Calculated properties

At the HSE level, CsMgSbF6 (F-43m) shows a calculated direct band gap of 5.92 eV and a density ρ of 4.18 g cm⁻³.
At the r²SCAN level, RaAl2Te4 (Cccm, #66) shows a calculated direct band gap of 2.20 eV.
According to r2SCAN+U+rVV10, MnFeBr4 (P2_12_12, #18) has a calculated direct band gap of 2.97 eV.
According to r2SCAN+rVV10, TlMnCrO4 (P21/m) has a calculated direct band gap of 1.04 eV.
At the HSE level, Rb2Ni3Se4 (Fddd, #70) shows a calculated direct band gap of 2.07 eV.
According to HSE, Li2Y2CdTe5 (R3m) has a calculated direct band gap of 2.31 eV, a density ρ of 4.84 g cm⁻³ and a formation energy ΔEcp relative to the most competing phases of 28 meV/atom.
At the r2SCAN+U level, CaMnO2 (P4_2/mmc, #131) shows a calculated direct band gap of 3.16 eV.
At the HSE level, Sn6SiO8 (F-43m) shows a calculated direct band gap of 2.56 eV.
According to HSE, Ba2SF2 (P-3m1) has a calculated direct band gap of 4.63 eV, a density ρ of 4.58 g cm⁻³ and a formation energy ΔEcp relative to the most competing phases of 17 meV/atom.
According to GGA-PBE, FeSc(BO3)2 (R-3) has a calculated direct band gap of 0.97 eV.
According to GGA-PBE, K2HfP2 (Ibam, #72) has a calculated direct band gap of 0.88 eV.
According to HSEsol, KNa2Cu3P2 (R-3m) has a calculated direct band gap of 1.36 eV, a density ρ of 3.61 g cm⁻³ and a formation energy ΔEcp relative to the most competing phases of -28 meV/atom.